Calculated properties

* Rb2PdO2 [Immm]: DFT-PBEsol bulk elastic modulus 59 GPa
* Ca3Zn2Ga [P4/mmm], (110) surface, 10.2 Å film: DFT-r2SCAN surface formation energy 0.7 J/m2
* Cd3Zn3S2Se4 [Cm], As substituting for S (site 2 of 2), 1 in 6: DFT-r2SCAN (remark: doubtful: the moment doesn't fit the electron count, so bands are partly filled on this k-mesh) net spin magnetisation per cell 0.846 μ_B, largest atomic spin magnetic moment 0.204 μ_B
* PdNiAu6 (100) surface [I4/mmm], thickness t = 6.0 Å: HISS DOS within ~0.2 eV of EF 0.285 states/eV per atom, spin polarization P close to the Fermi level -1.54 %, largest atomic spin magnetic moment 1.028 μ_B
* SrLaAsSe [R3m], bismuth on the selenium site (Bi(Se)), substituted fraction x = 1/7: PET-OMat-S (machine-learned potential) substitution energy 3.2 eV
* MgLaRhSi2 [I-4m2], Ge substituting for Si, 1 in 10: HSE12s DOS within ~0.4 eV of EF 0.345 states/eV per atom
* ordered PbSe0.5Te0.5 (110) surface [P2/m], thickness t = 3.8 Å: DFT-HSE06 electron affinity (EA) 3.6 eV
* K2GeSe3 [P-1], Ag substituting for K (site 1 of 2), 1 in 12: optB88-vdW calculated largest spacing between adjacent energy levels near the Fermi level 1.451 eV, calculated energy of the lowest unoccupied state relative to the highest occupied state 1.451 eV
* SrPt2CuGa (100) surface [I-4m2], thickness t = 4.2 Å: HISS workfunction 3.9 eV
* ordered Sn0.875Ge0.125S0.25Se0.5Te0.25 [I4mm]: rMS-RPBEl (remark: doubtful: it includes the strain energy of another functional's geometry) heat of formation -0.2 eV atom⁻¹
* Ba5Bi2P [P-1], lead on the bismuth site (Pb(Bi)), substituted fraction x = 1/8: r²SCAN+rVV10 DOS within ~0.4 eV of EF 0.515 states/eV per atom
* Mo2NiAl5 [P4/mmm], neutral nickel on the aluminum site (Ni(Al)) (next to 8 Al and 4 Mo), 32-atom simulation cell, with respect to the elemental phases: DFT-HSE06 (remark: doubtful: it includes the strain energy of another functional's geometry) formation energy 1.5 eV
* In3BN4 [P-43m], Ge substituting for B, 1 in 8: DFT-HSE06 (remark: doubtful: it includes the strain energy of another functional's geometry) substitution energy 0.1 eV
* MgMoN2 [P6_3/mmc], silicon on the magnesium site (Si(Mg)), substituted fraction x = 1/8: DFT-HSE06 calculated largest spacing between adjacent energy levels near the Fermi level 0.224 eV, calculated energy of the lowest unoccupied state relative to the highest occupied state 0.000 eV
* Cs4RhO4 [I4/m]: DFT-PBEsol (remark: not the ground state) bulk elastic modulus 24 GPa
* davemaoite (monocalcium silicate) [Pm-3m], rhenium on the calcium site (Re(Ca)), substituted fraction x = 1/7: DFT-PBEsol (remark: doubtful: two programs disagree under PBEsol) largest atomic spin magnetic moment 4.129 μ_B